First-principles data

SbGaS$_2$Te [Cc], (010) facet, 13.9 Å film; hybrid DFT (HSE06); calculated E$_g$: 1.64 eV
Pd$_5$SnSe [P4/mmm]; SG4; density of electronic states g(E) within roughly 0.4 eV on either side of the Fermi level: 0.584 states/eV per atom
BaMnS2O8 [P321], neutral Li interstitial, 36-atom cell; DFT (PBEsol); net spin magnetisation per cell: 14 μ_B; maximum local spin moment: 4.062 μ_B
Mn$_2$FeTaO$_6$ [R3], V$_{\mathrm{Mn}}^{×}$ defect (site 2 of 2), 40-atom cell; DFT (PBEsol); net spin magnetisation per cell: 23 μ_B; maximum local spin moment: 4.030 μ_B
Co$_2$Sn$_3$ [P6$_3$/mmc]; SevenNet-l3i5 (machine-learned potential); lowest optical phonon frequency at Γ (imaginary shown as negative): 50.49 cm-1
Zr3Nb3Au2 [R32]; revTPSS; density of electronic states g(E) within roughly 0.4 eV on either side of the Fermi level: 0.788 states/eV per atom
Mg$_2$ZnO$_3$ [Cmmm], V$_{\mathrm{Mg}}^{×}$ defect (site 3 of 3), 48-atom cell, from the pure elements; r2SCAN+D3(BJ); ΔE$_f$: 8.09 eV
AuAg$_2$Sn [P4/mmm]; AM05; density of electronic states g(E) within roughly 0.4 eV on either side of the Fermi level: 0.312 states/eV per atom
ordered Sr$_2$Si$_{0.5}$Ge$_{0.5}$O$_4$ [F222]; DFT (PBEsol); enthalpy of mixing ΔH$_{mix}$ from the Fddd end members Sr$_2$GeO$_4$ and Sr$_2$SiO$_4$: 3.396 meV atom⁻¹
CdHgZnS$_3$ [Pmm2], Zn$_{\mathrm{S}}^{×}$ defect (next to 1 Cd, 2 Hg and 1 Zn), 24-atom cell, from the pure elements; DFT (r2SCAN); ΔE$_f$: 3.47 eV
Co$_7$P$_4$ [P$\bar{6}$m2]; PBEsol+DMFT; long-time d-shell moment in the paramagnet (maximum over sites): 0.820 μ_B; maximum instantaneous local moment of a d shell: 1.537 μ_B
USb$_2$O$_6$ [C2/m], two-dimensional (2D) nanosheet, 1 layer; r2SCAN+D4; calculated E$_g$: 2.46 eV
Ge4S2SeTe [R3m], (11-20) surface, 3.9 Å film; DFT (r2SCAN); surface energy γ: 0.17 J m⁻²
HfZrSn [P-62m], (10-10) surface, 20.0 Å film; DFT (r2SCAN); calculated E$_g$: 0.00 eV
β-MoB [Cmcm], (100) surface, 4.7 Å film; vdW-DF3-opt2 (remark: doubtful: it includes the strain energy of another functional's geometry); surface energy γ: 4.05 J m⁻²
Sn2PtS5Se, sheet; DFT (r2SCAN) (remark: doubtful); IP: 6.51 eV